Calculated properties

formula  space group  system  method  remark  result
orthorhombic SnInNi2  Pmm2  neutral Ni-on-Sn antisite defect (NiSn) (site 2 of 3), relative to the pure elements, supercell of 24 atoms  BEEF-vdW  doubtful: it includes the strain energy of another functional's geometry  defect formation energy 1.66 eV
orthorhombic Ga2Sc3N5  Immm  -  LDA  doubtful: it includes the strain energy of another functional's geometry  heat of formation -1.52 eV per atom